DFT results

r2SCAN+rVV10 run on α-cristobalite SiO2(101) with 4.9 single silanols per nm², reaction O-InEt2* + NH3 → O-InEt(NH2)* + C2H6 (co-reactant's ligand exchange; following O-H* + InEt3 → O-InEt2* + C2H6; the grafted In is bonded to one O and one OH of the surface), 1.63 nm² cell finished: saddle-point distance R(In···N) of the bond formed in the reaction = 2.32 Å, saddle-point distance R(H···O) of the bond formed in the reaction = 1.86 Å, saddle-point distance R(H···C) of the bond formed in the reaction = 1.38 Å, saddle-point distance R(N···H) of the bond broken in the reaction = 1.03 Å, saddle-point distance R(O···H) of the bond broken in the reaction = 1.29 Å, saddle-point distance R(In···C) of the bond broken in the reaction = 2.38 Å